LiSnF3 in R3m
functional: an optimally tuned hybrid (PBE-based)
tuned share of exact exchange at short range: 39.5 %
spread of the Wannier function that it's tuned on: 2.59 Å²